First-principles data

1. K2CaPbI6 (Fm-3m): SCAN onset of strong absorption (10 per μm) 3.606 eV, reflectance at 589 nm 12.78 %, refractive index at 589 nm 2.113, extinction coefficient at 589 nm 0.000, refractive index at 193 nm 1.950, extinction coefficient at 193 nm 0.974
2. Fe4PtPd3 (P4/mmm): HSE06 hybrid DFT density of states within about 0.2 eV of the Fermi level 0.436 states/eV per atom, spin polarisation near the Fermi level -54.05 %, largest spin moment on one atom 3.488 μB
3. NaGaCr2O8 (C2/m), +3.6% biaxial strain in the (100) plane: HSE06 hybrid DFT calculated band gap 3.65 eV
4. Au7Pd2In2 (#12): DFT-LDA calculated band gap 0.00 eV
5. CH6F6N3P (#166): MS-B86bl calculated smallest direct gap 6.341 eV
6. Co6PtGe4 (#156): DFT (PBEsol) bulk modulus 186 GPa
7. YPt2Ge2 (I4/mmm): PET-OMat-S (machine-learned potential) volume 18.9 Å³/atom
8. Mg4CrSTe4 (#82): mBEEF (remark: doubtful: it includes the strain energy of another functional's geometry) formation energy -0.94 eV/atom
9. Co2PtNi (#51): EAM (force field) lowest optical phonon at the zone centre (negative if imaginary) 94.43 cm⁻¹
10. C5H5FIN (#11): PET-MAD-S 1.6+D3(BJ) (machine-learned potential) (remark: doubtful: it relaxed to a cell whose proportions differ from the given one's by over 8%) shear modulus (Hill average) 2.69 GPa, Young's modulus (Hill average) 7.37 GPa, Poisson's ratio (Hill average) 0.372
11. RhCuAl6 (#187): DFT-LDA density of states within about 0.2 eV of the Fermi level 0.357 states/eV per atom
12. BaLaPd2P2 (#164), -2.4% biaxial strain in the (0001) plane: r2SCAN meta-GGA lattice constant a 4.141 Å, lattice constant c 8.910 Å, density 6.915 g/cm³, mean distance to the nearest neighbour 2.675 Å, shortest distance from Ba to its first shell of neighbours 3.352 Å, longest distance from Ba to its first shell of neighbours 3.410 Å